Calculated properties

compound	case	functional	remark	rise of the ZnBr (at 14.11 fs) [Å]	rise of the ZnBr (at 25.51 fs) [Å]	rise of the ZnBr (at 39.84 fs) [Å]	rise of the ZnBr (at 55.27 fs) [Å]	rise of the ZnBr (at 71.54 fs) [Å]	rise of the ZnBr (at 88.47 fs) [Å]
clean amorphous InGaZnO₄ after replacing O with 2 Br at 0.9 nm⁻²	recoil ejection of ZnBr from the surface, 12.58 eV outward normal kick, whole ZnBr moiety with shared ligands, anchored by 2 Zn-O, 1 Zn-Br and 1 Br-Zn bonds, Zn 1.53 Å below the highest atom, 1.16 nm² cell, 0 K, 1 trajectory	r2SCAN molecular dynamics	a learned potential made the glass	0.570	1.01	1.54	2.07	2.58	3.06